At the DFT-HSE06 level, AcCuMgSe₃ [Cmcm] shows a heat of formation of -1.51 eV atom⁻¹.
According to r2SCAN+rVV10, Cl₅PbY [C2] has a heat of formation of -2.15 eV atom⁻¹.
At the DFT-r2SCAN level, GeSi2O6 [I-42d] shows a heat of formation of -2.57 eV atom⁻¹.
According to DFT-PBE, Ru2ZrSn [Fm-3m] has a heat of formation of -0.57 eV atom⁻¹.
According to DFT-r2SCAN, Cu₂HfInY [P4₂/mnm] has a heat of formation of -0.33 eV atom⁻¹.
At the DFT-r2SCAN level, LiMo₂NaS₄ [P-1] shows a heat of formation of -1.08 eV atom⁻¹.
According to r2SCAN+rVV10, AlLiS₄Si [I-4] has a heat of formation of -1.16 eV atom⁻¹.
At the DFT-PBE level, CrPSe [P2₁3] shows a heat of formation of -0.34 eV atom⁻¹.
According to DFT-r2SCAN, PaRbS₃ [Cmcm] has a heat of formation of -1.82 eV atom⁻¹.
According to r2SCAN+rVV10, V2SI2 [I4mm] has a heat of formation of -0.76 eV atom⁻¹.
According to r2SCAN+rVV10, Co(OH)2 [P212121] has a heat of formation of -1.05 eV atom⁻¹. Experimentally, Co(OH)2 (phase not stated) has a formation enthalpy of -129.3 kcal/mol, or -1.121 eV/atom (298 K, blue precipitate).
At the DFT-r2SCAN level, B₁₂Fe₄Y [Immm] shows a heat of formation of 0.29 eV atom⁻¹.
According to DFT-r2SCAN, B₂N₃Sc [Cmc2₁] has a heat of formation of -1.32 eV atom⁻¹.
According to r2SCAN+U, BaCo2O3(CO3) [P-3] has a heat of formation of -1.80 eV atom⁻¹.
At the DFT-PBEsol level, L21 Ni₂SnV shows a heat of formation of -0.14 eV atom⁻¹.
According to DFT-r2SCAN, Ni₇Zn [Fm-3m] has a heat of formation of -0.05 eV atom⁻¹.
At the DFT-r2SCAN level, Co₃Cu₅O₈ [R-3m] shows a heat of formation of -0.99 eV atom⁻¹.
At the DFT-r2SCAN level, KMg₄Sb₃ [R-3m] shows a heat of formation of -0.61 eV atom⁻¹.
At the DFT-r2SCAN level, Bi₄HoSb₁₂ [R-3m] shows a heat of formation of -0.05 eV atom⁻¹.
According to r2SCAN+U, CoFe₄MnO₈ [F-43m] has a heat of formation of -1.71 eV atom⁻¹.
According to DFT-PBE, Ge₂LuNi₃ [P6/mmm] has a heat of formation of -0.51 eV atom⁻¹.
According to DFT-r2SCAN, Fe3GaN4 [I-42m] has a heat of formation of -0.22 eV atom⁻¹.
At the DFT-r2SCAN level, O₂Si [C222₁] shows a heat of formation of -3.01 eV atom⁻¹. As measured, O2Si (phase not stated) has a formation enthalpy of -217.7 kcal/mol (298 K, crystalline).
According to DFT-r2SCAN, O₄ScTa [I-4m2] has a heat of formation of -3.45 eV atom⁻¹.